DFT results

HSE gives a magnesium-on-boron substitution next to hydrogen in an interstitial position in cubic BN [F-43m] (charge +1, spin 1/2, about Cs symmetry, nucleus: N with 3 B at 1.52 Å and 1 Mg at 1.86 Å, with the most spin) (remark: probably depends on the cell's size; the sign means little, as η is near 1) a quadrupole coupling eQVzz/h of ¹⁴N of 0.23 MHz and a field-gradient asymmetry η of 0.94.

r2SCAN on HSE06 geometries predicts that Al on Hf's site next to N on O's site in HfZrO4 [Pc] (polar orthorhombic phase, Hf and Zr in alternate (001) planes, charge +1, spin 1/2, on the O site with 2 Hf and 1 Zr at a mean 2.11 Å, about C1 symmetry, nucleus: N with 1 O at 1.40 Å, 1 Al at 1.93 Å and 1 Zr at 2.36 Å, part of the defect and with the most spin) has a quadrupole coupling eQVzz/h of ¹⁴N of -6.72 MHz and a net spin on the atom (in its Voronoi cell) of 0.800 electrons.

r2SCAN on HSE06 geometries predicts that a fluorine-on-nitrogen substitution next to a manganese-on-gallium substitution in GaN (charge -1, spin 5/2, about C1 symmetry, nucleus: N with 3 Ga at 1.89 to 1.92 Å and 1 Mn at 2.09 Å, 2.09 Å from the atom with the most spin) has a quadrupole coupling eQVzz/h of ¹⁴N of -1.54 MHz and a net spin on the atom (in its Voronoi cell) of 0.076 electrons.

r2SCAN on HSE06 geometries predicts that a nitrogen-on-oxygen substitution next to a phosphorus-on-silicon substitution in zircon (ZrSiO4) (charge -1, spin 1/2, about C1 symmetry, nucleus: N with 1 P at 1.56 Å and 2 Zr at 2.11 to 2.21 Å, part of the defect, 4.37 Å from the atom with the most spin) (remark: this charge is never the stable one) has a quadrupole coupling eQVzz/h of ¹⁴N of 1.42 MHz and a net spin on the atom (in its Voronoi cell) of 0.000 electrons.

HSE predicts that a boron-on-aluminum substitution next to a carbon-on-nitrogen substitution in AlN (charge +2, spin 1/2, about Cs symmetry, nucleus: N with 1 B at 1.51 Å and 3 Al at 1.92 to 2.00 Å, 2.57 Å from the atom with the most spin, mean of 2 alike) (remark: the sign means little, as η is near 1) has a quadrupole coupling eQVzz/h of ¹⁴N of -1.21 MHz and a field-gradient asymmetry η of 0.92.

r2SCAN on HSE06 geometries predicts that C on N's site next to Si on N's site in β-Si3N4 [P63/m] (charge +1, spin 1/2, on the N site with 3 Si at a mean 1.73 Å and the N site with 3 Si at a mean 1.73 Å, about C1 symmetry, nucleus: N with 3 Si at 1.70 to 1.76 Å, 2.81 Å from the atom with the most spin) (remark: this charge is never the stable one) has a quadrupole coupling eQVzz/h of ¹⁴N of -1.61 MHz and a net spin on the atom (in its Voronoi cell) of 0.103 electrons.

r2SCAN on HSE06 geometries predicts that N on O's site next to Sc on Zr's site in monoclinic ZrO2 [P21/c] (charge -1, spin 1/2, on the O site with 4 Zr at a mean 2.21 Å, about C1 symmetry, nucleus: N with 3 Zr at 2.15 to 2.21 Å and 1 Sc at 2.56 Å, part of the defect and with the most spin) (remark: this charge is never the stable one) has a quadrupole coupling eQVzz/h of ¹⁴N of 5.95 MHz and a net spin on the atom (in its Voronoi cell) of 0.784 electrons.